{"formula": "GaN", "case": "Sc_Ga–B_Ga complex, charge 0, Cs symmetry, local vibrational mode: the 2nd highest of 6", "xc": "r²SCAN", "remark": "may lie within the host's longitudinal optical band", "change in harmonic wavenumber when the defect's boron-11 atom is replaced by boron-10 [1/cm]": 17.1, "harmonic ¹⁴N → ¹⁵N isotope shift for an N atom 1.61 Å from the defect B atom [1/cm]": -3.5}